compound & case & method & mean bond length ⟨d(Lu–N)⟩ [Å] & mean bond length ⟨d(Lu–C)⟩ [Å] & shortest intermolecular H···H distance [Å] & min. intermol. C-H dist. [Å] & shortest intermolecular C···C distance [Å] \\
\hline
solid Lu(hmds)(C10H9)2 (C10H9 has SMILES Cc1cc2cccc[c-]2c1) & hypothetical P21/c molecular crystal with 4 formula units in the primitive cell, packing taken from the Gd analog & rev-vdW-DF2 & 2.153 & 2.621 & 2.06 & 2.81 & 3.43 \\